{"formula": "ordered Mg0.4Cd0.6S0.2Se0.8", "sg": "R3m, rhombohedral", "case": "+1.5% biaxial strain in the (0001) plane", "xc": "r2SCAN", "static dielectric constant": 8.6}
{"formula": "RhAsSe", "sg": "P213", "case": "-1.5% biaxial strain in the (111) plane", "xc": "r2SCAN", "static dielectric constant": 22.2}